First-principles data

Na4VO4 (space group P-1); r2SCAN+U shifted to the HSE06 gap; RI at 589 nm (33° from the c axis): 1.74; 589 nm refractive index along an indicatrix axis inclined at 53° to a: 1.76; 589 nm refractive index along an indicatrix axis inclined at 37° to a: 1.78
monoclinic PaHfSe$_{4}$ (space group No. 12); r2SCAN+rVV10 shifted to the HSE06 gap; RI at 589 nm (12° from the c axis): 2.25; real part of the refractive index for E ∥ b at 589 nm: 2.49; 589 nm refractive index along an indicatrix axis inclined at 17° to a: 2.53
orthorhombic MgGaBr$_{3}$ (space group No. 62); r2SCAN+rVV10 shifted to the HSE06 gap; index of refraction along a at a wavelength of 589 nm: 2.16; real part of the refractive index for E ∥ b at 589 nm: 2.14; c-axis refractive index at 589 nm: 2.12
UHTe2 (space group R3m); r2SCAN+rVV10 shifted to the HSE06 gap; ordinary refractive index at 589 nm: 3.69; c-axis refractive index at 589 nm: 3.86
rhombohedral Na$_{2}$Fe$_{3}$Cl$_{8}$ (space group No. 148); r2SCAN+U shifted to the HSE06 gap; ordinary refractive index at 589 nm: 1.79; c-axis refractive index at 589 nm: 1.76
LuSI (space group Pmmn); r2SCAN+rVV10 shifted to the HSE06 gap; index of refraction along a at a wavelength of 589 nm: 2.38; real part of the refractive index for E ∥ b at 589 nm: 2.29; c-axis refractive index at 589 nm: 2.26
alpha-tetraphosphorus tetrasulfide (space group No. 15); r2SCAN+rVV10 shifted to the HSE06 gap; RI at 589 nm (23° from the c axis): 2.59; real part of the refractive index for E ∥ b at 589 nm: 2.62; 589 nm refractive index along an indicatrix axis inclined at 35° to a: 2.66
monoclinic Rb$_{3}$NdAc$_{2}$Te$_{6}$ (space group No. 12); r2SCAN+rVV10 shifted to the HSE06 gap; refractive index along c* at a wavelength of 589 nm: 2.46; real part of the refractive index for E ∥ b at 589 nm: 2.67; index of refraction along a at a wavelength of 589 nm: 2.67
triclinic Ba$_{4}$ZrN$_{4}$ (space group No. 2); r2SCAN shifted to the HSE06 gap; real part of the refractive index at 589 nm with the electric field 15° off the b axis: 2.73; RI at 589 nm (37° from the c axis): 2.83; 589 nm refractive index along an indicatrix axis inclined at 43° to a: 3.05
Hg7P4Br6 (space group P21/c); r2SCAN+rVV10 shifted to the HSE06 gap; real part of the refractive index for E ∥ b at 589 nm: 2.84; RI at 589 nm (39° from the c axis): 2.87; 589 nm refractive index along an indicatrix axis inclined at 25° to a: 2.99
orthorhombic astatine iodide (AtI) (space group No. 63); r2SCAN+rVV10 shifted to the HSE06 gap; index of refraction along a at a wavelength of 589 nm: 2.06; real part of the refractive index for E ∥ b at 589 nm: 3.69; c-axis refractive index at 589 nm: 4.82
trigonal Gd$_{2}$H$_{2}$I$_{3}$Br (space group No. 156); r2SCAN+rVV10 shifted to the HSE06 gap; ordinary refractive index at 589 nm: 2.27; c-axis refractive index at 589 nm: 2.23
tetragonal ZnInGaTe$_{4}$ (space group No. 82); r2SCAN+rVV10 shifted to the HSE06 gap; ordinary refractive index at 589 nm: 3.44; c-axis refractive index at 589 nm: 3.49
monoclinic Ag$_{2}$VF$_{7}$ (space group No. 15); r2SCAN shifted to the HSE06 gap; RI at 589 nm (30° from the c axis): 2.05; real part of the refractive index for E ∥ b at 589 nm: 2.42; 589 nm refractive index along an indicatrix axis inclined at 10° to a: 2.66
monoclinic potassium hexachloromolybdate(IV) (K$_{2}$MoCl$_{6}$) (space group No. 12); r2SCAN+U+rVV10 shifted to the HSE06 gap; RI at 589 nm (44° from the c axis): 2.00; real part of the refractive index at 589 nm with the electric field 44° off the b axis: 2.06; n (λ = 589 nm, E nearly ⊥ bc): 2.16
monoclinic Na$_{4}$Tl$_{3}$AgO$_{8}$ (space group No. 12); r2SCAN shifted to the HSE06 gap; 589 nm refractive index along an indicatrix axis inclined at 5° to a: 2.27; refractive index n for 589 nm light polarised almost normal to the a–b plane: 2.61; real part of the refractive index for E ∥ b at 589 nm: 2.71
orthorhombic Ag$_{3}$TeF$_{7}$ (space group No. 36); r2SCAN shifted to the HSE06 gap; index of refraction along a at a wavelength of 589 nm: 1.74; real part of the refractive index for E ∥ b at 589 nm: 1.72; c-axis refractive index at 589 nm: 1.68
monoclinic CdTeAt (space group No. 12); r2SCAN+rVV10 shifted to the HSE06 gap; RI at 589 nm (31° from the c axis): 2.78; real part of the refractive index for E ∥ b at 589 nm: 2.79; 589 nm refractive index along an indicatrix axis inclined at 39° to a: 3.68
rhombohedral LiCa$_{2}$NpO$_{6}$ (space group No. 146); r2SCAN shifted to the HSE06 gap; ordinary refractive index at 589 nm: 2.09; c-axis refractive index at 589 nm: 2.05
monoclinic Co$_{2}$PoO$_{3}$Cl$_{2}$ (space group No. 11); r2SCAN+U+rVV10 shifted to the HSE06 gap; c-axis refractive index at 589 nm: 2.07; real part of the refractive index for E ∥ b at 589 nm: 2.10; RI (589 nm, ⊥ bc plane): 2.19
monoclinic Na$_{3}$Ca$_{2}$MoO$_{6}$ (space group No. 12); r2SCAN+U shifted to the HSE06 gap; refractive index n for 589 nm light polarised almost normal to the a–b plane: 1.97; 589 nm refractive index along an indicatrix axis inclined at 10° to a: 2.18; real part of the refractive index for E ∥ b at 589 nm: 2.23
InCrS3 (space group Cmc21); r2SCAN+rVV10 shifted to the HSE06 gap; index of refraction along a at a wavelength of 589 nm: 3.15; real part of the refractive index for E ∥ b at 589 nm: 2.95; c-axis refractive index at 589 nm: 3.36
triclinic AuGaBrCl$_{3}$ (space group No. 1); r2SCAN+rVV10 shifted to the HSE06 gap; RI at 589 nm (38° from the c axis): 1.81; RI at 589 nm (54° from the c axis): 1.87; real part of the refractive index at 589 nm with the electric field 31° off the b axis: 1.98
tetragonal Ba$_{3}$SrCl$_{4}$F$_{4}$ (space group No. 99); r2SCAN shifted to the HSE06 gap; ordinary refractive index at 589 nm: 1.70; c-axis refractive index at 589 nm: 1.69
RhSnF6 (space group P-1); r2SCAN shifted to the HSE06 gap; 589 nm refractive index along an indicatrix axis inclined at 30° to a: 1.61; real part of the refractive index at 589 nm with the electric field 33° off the b axis: 1.63; real part of the refractive index at 589 nm with the electric field 57° off the b axis: 1.69
AcCuIrO5 (space group P-1); r2SCAN shifted to the HSE06 gap; 589 nm refractive index along an indicatrix axis inclined at 27° to a: 2.46; refractive index at 589 nm nearly normal to the ac plane: 3.16; RI at 589 nm (31° from the c axis): 3.70
RbLiCdO2 (space group C2/m); r2SCAN shifted to the HSE06 gap; RI at 589 nm (15° from the c axis): 1.85; real part of the refractive index for E ∥ b at 589 nm: 1.97; 589 nm refractive index along an indicatrix axis inclined at 26° to a: 1.98
tetragonal BaMg$_{2}$Bi$_{2}$ (space group No. 139); r2SCAN+rVV10 shifted to the HSE06 gap; ordinary refractive index at 589 nm: 4.14; c-axis refractive index at 589 nm: 6.59
triclinic Sr$_{2}$CoIrO$_{6}$ (space group No. 2); r2SCAN+U shifted to the HSE06 gap; RI at 589 nm (31° from the c axis): 2.77; 589 nm refractive index along an indicatrix axis inclined at 6° to a: 2.50; real part of the refractive index at 589 nm with the electric field 30° off the b axis: 2.59
Rb4FeSbCl12 (space group P4/mmm); r2SCAN+U+rVV10 shifted to the HSE06 gap; ordinary refractive index at 589 nm: 1.98; c-axis refractive index at 589 nm: 2.04
monoclinic RbLiPuBr$_{5}$ (space group No. 15); r2SCAN+rVV10 shifted to the HSE06 gap; refractive index n for 589 nm light polarised almost normal to the a–b plane: 1.71; 589 nm refractive index along an indicatrix axis inclined at 7° to a: 1.71; real part of the refractive index for E ∥ b at 589 nm: 1.72
orthorhombic FrBeF$_{3}$ (space group No. 62); r2SCAN shifted to the HSE06 gap; index of refraction along a at a wavelength of 589 nm: 1.46; real part of the refractive index for E ∥ b at 589 nm: 1.46; c-axis refractive index at 589 nm: 1.47